Calculated properties

When the removal of one surface atom as CuBr2(g) on clean Cu(110) surface after uptake of 11.2 Br atoms/nm² (surface area of 0.72 nm² per cell) is calculated with RPBE//r²SCAN+rVV10 (remark: not checked against measurements; a rebuilt layer, which a real surface needn't reach; an upper bound), the removal energy (at the easiest site found, with any ligands taken from the surface) is 0.72 eV.

We ran HSE06 on a pair made of an O vacancy and an Al substitutional on Ti in anatase (titanium dioxide) (energetically preferred configuration in each charge state) (remark: the supercell may bias an open shell's anisotropy; not checked against measurements) and found that its change in formation energy at -1% strain under uniaxial stress along [100] in the most favourable orientation (charge +2, Fermi level at the valence band top) is -79 meV.

We ran r²SCAN ΔSCF on r²SCAN+rVV10 geometries on a Mo atom (in ClMoO; bonded to O and Cl, and to 3 Mo of the surface) of reacted MoOCl4 (split into ClMoO (on Mo) and 3 × Cl (on Mo)) on uncovered (110) face of molybdenum (adsorption density 0.89 nm⁻²) (remark: its lab check passed, but had no case like this; other products may be lower; less sure for a transition metal in a compound) and found that its core-level Mo 3d5/2 binding energy (from the Fermi level, calibrated to one measured line) is 227.49 eV, its core-level Mo 3d5/2 binding-energy shift (relative to the substrate's own line) is -0.40 eV, its initial-state part of the Mo 3d5/2 shift (relative to the substrate's own line) is -0.17 eV and its final-state (screening) part of the Mo 3d5/2 shift (relative to the substrate's own line) is -0.23 eV.

We ran r2SCAN on Cd-doped wurtzite ZnS with Cd on 25% of cation sites (no applied stress, one SQS realization with cell contents Zn₃₆Cd₁₂S₄₈) (remark: not checked against measurements) and found that its static permittivity perpendicular to c (at fixed strain) is 8.51, its static permittivity along c (at fixed strain) is 9.05, its optical permittivity perpendicular to c is 5.38 and its optical permittivity along c is 5.48.

When normal O site near the interface of an amorphous HfO₂ film on amorphous In₃GaZn₂O₈ (3.9 Å into the amorphous In3GaZn2O8 from interface 2, total charge +1, reaction: O-H → H on another O, sought towards the channel's middle) is calculated with HSE06 + transition-state theory with a kT/h prefactor (remark: one path at one site in one model; the products have a lower arrangement; not checked against measurements), the log10 of the zero-point-corrected reverse rate per second (at 125 °C) is 1.0 and the log10 of the zero-point-corrected reverse rate per second (at 400 °C) is 6.1.

We ran rev-vdW-DF2//PBE0-D3(BJ) on the gas-phase reaction Ru(C6H6)(tmm) → Ru(tmm) + C6H6 (tmm: trimethylenemethane) (remark: not checked against measurements) and found that its reaction enthalpy at 298 K is 297.5 kJ/mol.

We ran rev-vdW-DF2 on the band of the O-H stretch of OH bonded to Hf (one mode per cell) at the reacting site before the step O-H* + MoO2Cl2 → O-MoO2Cl* + HCl on HfO₂(1̄11) (monoclinic, hydroxylated, terminal OH 2.3/nm², bridging OH 2.3/nm²) (in-plane cell area of 1.3 nm²) (remark: such values missed their lab check in r2SCAN+rVV10) and found that its harmonic wavenumber is 3684 cm-1.

When the reactant complex of the gas-phase oxidative addition MoCp(CO)(NO) + Si2H6 → Mo(SiH3)2Cp(CO)(NO) (singlet) is calculated with r²SCAN-D4//ωB97X-D3(BJ) (ωB97X-V for some structures) (remark: not checked against measurements), the enthalpy at 298 K relative to the separated reactants is -161.4 kJ/mol.